[r2SCAN shifted to the HSE06 gap+SOC] BaPbF4 in P4/mmm: refractive index perpendicular to the c axis at 589 nm = 1.69, n (E ∥ c, λ = 589 nm) = 1.68
[r2SCAN+rVV10] Tl2CeYS4 in P2/m: ΔHf = -1.70 eV per atom